## CH3CHCH2 adsorbed on Mo(321)
detailed balance with unit sticking on r²SCAN+rVV10//rev-vdW-DF2 results
remark: the same calculation in rev-vdW-DF2 missed its lab check on binding energies
log10 of the desorption rate constant in s⁻¹ at 200 °C: -4.3
log10 of the desorption rate constant in s⁻¹ at 300 °C: -0.5
log10 of the desorption rate constant in s⁻¹ at 400 °C: 2.1